Calculated properties

With ωB97X-D3(BJ), we obtain for the gas-phase protolysis ScCp2Cl + CH3OH → Sc(CH3O)CpCl + CpH a reacting Sc-C bond length in reactant 1 of 2.44 Å, a Mayer bond order in reactant 1 of the Sc–C bond involved in the reaction of 1.82, a Hirshfeld charge of Sc in the first reactant of 0.44 e, a separation between the H and O atoms of the second reactant's reacting bond of 0.96 Å and a H–O Mayer bond order in the second reactant (reacting bond) of 0.98.